First-principles data

[DFT (PBEsol)] Ag3Zn intermetallic [Pm-3m], neutral zinc on the silver site, 32-atom cell: average displacement of first-nearest-neighbor atoms away from the defect site = -0.020 Å, largest displacement magnitude among host-lattice atoms = 0.049 Å
[DFT (PBEsol)] zircon-type LuPO4 [I4_1/amd], neutral phosphorus on the lutetium site, 36-atom cell: average displacement of first-nearest-neighbor atoms away from the defect site = 0.008 Å, largest displacement magnitude among host-lattice atoms = 0.277 Å
[DFT (PBEsol)] cobalt nickel germanide (CoNiGe4) [R-3m], neutral germanium on the cobalt site, 24-atom cell: average displacement of first-nearest-neighbor atoms away from the defect site = 0.158 Å, largest displacement magnitude among host-lattice atoms = 0.167 Å
[DFT (PBEsol)] Ca2NH [P-3m1], neutral N vacancy, 36-atom cell: average displacement of first-nearest-neighbor atoms away from the defect site = 0.117 Å, largest displacement magnitude among host-lattice atoms = 0.117 Å
[DFT (PBEsol)] scandium indium nitride (ScInN2) [P4/mmm], neutral indium on the scandium site, 32-atom cell: average displacement of first-nearest-neighbor atoms away from the defect site = 0.045 Å, largest displacement magnitude among host-lattice atoms = 0.065 Å
[r²SCAN+rVV10] PdSeS [Pca2_1], neutral vacancy on the palladium sublattice, 24-atom cell: average displacement of first-nearest-neighbor atoms away from the defect site = 0.046 Å, largest displacement magnitude among host-lattice atoms = 0.241 Å
[DFT (PBEsol)] W2Mo2GeSi7 [Pm], neutral vacancy on the silicon sublattice (site 7 of 7), 24-atom cell: average displacement of first-nearest-neighbor atoms away from the defect site = -0.023 Å, largest displacement magnitude among host-lattice atoms = 0.136 Å
[DFT (PBEsol)] Ge2Si3 [Cm], neutral Si vacancy (site 3 of 6), 30-atom cell: average displacement of first-nearest-neighbor atoms away from the defect site = -0.361 Å, largest displacement magnitude among host-lattice atoms = 0.701 Å
[DFT-LDA] scandium zinc aluminum oxide (ScZnAlO4) [Imma], neutral aluminum on the scandium site, 28-atom cell: average displacement of first-nearest-neighbor atoms away from the defect site = -0.133 Å, largest displacement magnitude among host-lattice atoms = 0.147 Å
[DFT (PBEsol)] Ga3P2Sb [P3m1], neutral vacancy on the phosphorus sublattice (site 2 of 2), 24-atom cell: average displacement of first-nearest-neighbor atoms away from the defect site = -0.228 Å, largest displacement magnitude among host-lattice atoms = 0.526 Å
[r2SCAN meta-GGA] cubic Nb3Sn, neutral vacancy on the niobium sublattice, 32-atom cell: average displacement of first-nearest-neighbor atoms away from the defect site = 0.021 Å, largest displacement magnitude among host-lattice atoms = 0.065 Å
[DFT (PBEsol)] Sn3Ge3N8 [Pm], neutral vacancy on the germanium sublattice (site 2 of 3), 28-atom cell: average displacement of first-nearest-neighbor atoms away from the defect site = 0.293 Å, largest displacement magnitude among host-lattice atoms = 1.236 Å
[DFT (PBEsol)] wurtzite CdSe, neutral vacancy on the cadmium sublattice, 36-atom cell: average displacement of first-nearest-neighbor atoms away from the defect site = -0.214 Å, largest displacement magnitude among host-lattice atoms = 0.253 Å
[DFT-LDA] La3Si3Sb [P-6m2], neutral silicon on the antimony site, 28-atom cell: average displacement of first-nearest-neighbor atoms away from the defect site = -0.275 Å, largest displacement magnitude among host-lattice atoms = 0.275 Å
[PBE+D3(BJ)] Sn2GeSe6 [C2/m], neutral vacancy on the selenium sublattice (next to 1 Ge and 2 Sn), 27-atom cell: average displacement of first-nearest-neighbor atoms away from the defect site = 0.218 Å, largest displacement magnitude among host-lattice atoms = 0.342 Å
[DFT (PBEsol)] Ge3N4 [I-43d], neutral Ge vacancy, 28-atom cell: average displacement of first-nearest-neighbor atoms away from the defect site = 0.013 Å, largest displacement magnitude among host-lattice atoms = 0.103 Å
[DFT (PBEsol)] gallium aluminum phosphide (Ga3Al2P5) [Cm], neutral gallium on the aluminum site (site 1 of 2), 30-atom cell: average displacement of first-nearest-neighbor atoms away from the defect site = -0.005 Å, largest displacement magnitude among host-lattice atoms = 0.007 Å
[r2SCAN meta-GGA] indium telluride (In4Te3) [R-3m], neutral vacancy on the indium sublattice (next to 3 In and 3 Te), 28-atom cell: average displacement of first-nearest-neighbor atoms away from the defect site = 0.073 Å, largest displacement magnitude among host-lattice atoms = 0.200 Å
[DFT (PBE)] TaNb2Ru9 [P4/mmm], neutral Ta-on-Nb antisite, 24-atom cell: average displacement of first-nearest-neighbor atoms away from the defect site = 0.000 Å, largest displacement magnitude among host-lattice atoms = 0.005 Å
[DFT (PBEsol)] indium aluminum nitride (InAlN2) [Cm], neutral vacancy on the indium sublattice (site 1 of 3), 36-atom cell: average displacement of first-nearest-neighbor atoms away from the defect site = 0.120 Å, largest displacement magnitude among host-lattice atoms = 0.231 Å
[DFT (PBE)] silver aluminum gallium selenide (Ag2AlGaSe4) [I-4], neutral vacancy on the selenium sublattice, 40-atom cell: average displacement of first-nearest-neighbor atoms away from the defect site = 0.059 Å, largest displacement magnitude among host-lattice atoms = 0.819 Å
[DFT (PBE)] TiNi6Al intermetallic [P4/mmm], neutral vacancy on the titanium sublattice, 32-atom cell: average displacement of first-nearest-neighbor atoms away from the defect site = -0.040 Å, largest displacement magnitude among host-lattice atoms = 0.056 Å
[r2SCAN meta-GGA] Ta3NbC4 [P-6m2], neutral Ta vacancy (site 2 of 2), 32-atom cell: average displacement of first-nearest-neighbor atoms away from the defect site = 0.057 Å, largest displacement magnitude among host-lattice atoms = 0.112 Å
[PBE+D3(BJ)] zirconium molybdenum sulfide (ZrMoS4) [Pmma], neutral vacancy on the sulfur sublattice (next to 1 Mo and 2 Zr), 24-atom cell: average displacement of first-nearest-neighbor atoms away from the defect site = 0.120 Å, largest displacement magnitude among host-lattice atoms = 0.324 Å
[r2SCAN meta-GGA] AuAg9In2 intermetallic [P4/mmm], neutral indium on the silver site (site 2 of 4), 24-atom cell: average displacement of first-nearest-neighbor atoms away from the defect site = 0.028 Å, largest displacement magnitude among host-lattice atoms = 0.086 Å
[r²SCAN+D3(BJ)] niobium tungsten selenide (NbW3Se8) [Pmm2], neutral vacancy on the selenium sublattice (site 1 of 4), 24-atom cell: average displacement of first-nearest-neighbor atoms away from the defect site = -0.191 Å, largest displacement magnitude among host-lattice atoms = 0.257 Å
[DFT (PBE)] CuPt-ordered GaAlAs2, neutral arsenic on the gallium site, 28-atom cell: average displacement of first-nearest-neighbor atoms away from the defect site = 0.124 Å, largest displacement magnitude among host-lattice atoms = 0.163 Å
[DFT (PBEsol)] Li2AuP [P-3m1], neutral Au-on-P antisite, under +1.2% of biaxial strain in the (0001) plane (on the ordered crystal's own axes), 72-atom cell: average displacement of first-nearest-neighbor atoms away from the defect site = 0.058 Å, largest displacement magnitude among host-lattice atoms = 0.217 Å
[r2SCAN meta-GGA] Mg2CdHgTe4 [Pm], neutral Mg vacancy (site 2 of 2), 32-atom cell: average displacement of first-nearest-neighbor atoms away from the defect site = -0.182 Å, largest displacement magnitude among host-lattice atoms = 0.269 Å
[DFT (PBEsol)] indium gallium aluminum oxide (InGa2AlO6) [R3], neutral vacancy on the gallium sublattice (site 2 of 2), 40-atom cell: average displacement of first-nearest-neighbor atoms away from the defect site = 0.176 Å, largest displacement magnitude among host-lattice atoms = 0.250 Å
[PBE+D3(BJ)] In2SeS [R3m], neutral vacancy on the sulfur sublattice, 28-atom cell: average displacement of first-nearest-neighbor atoms away from the defect site = -0.282 Å, largest displacement magnitude among host-lattice atoms = 0.305 Å
[DFT (PBEsol)] AlIn2GaAs2Sb2 [Pmm2], neutral Al-on-In antisite, 32-atom cell: average displacement of first-nearest-neighbor atoms away from the defect site = -0.127 Å, largest displacement magnitude among host-lattice atoms = 0.132 Å